Simulation summary

- FeGaNNi<sub>2</sub> (P4/mmm, No. 123): r2SCAN wavelength (dip in reflectance) 550 nm, reflectance (dip in reflectance) 39 %
- Tl3AcNp2Te6 (C2/m): r2SCAN+rVV10 effective density of valence states at 300 K 5e+18 per cm³, distance to the next valence band of its spin 0.28 eV, distance to the valence top of the other spin 0.31 eV
- O<sub>7</sub>RaSi<sub>2</sub>Zn<sub>2</sub> (Cmcm, No. 63): r2SCAN mean Bader charge (Ra) 1.72 e, mean Bader charge (Zn) 1.36 e, mean Bader charge (Si) 3.31 e, mean Bader charge (O) -1.58 e
- RbS<sub>2</sub>Sb (P-1, No. 2): r2SCAN+rVV10 nearest neighbours (Sb–S) 2.40 Å, nearest neighbours (Rb–S) 3.26 Å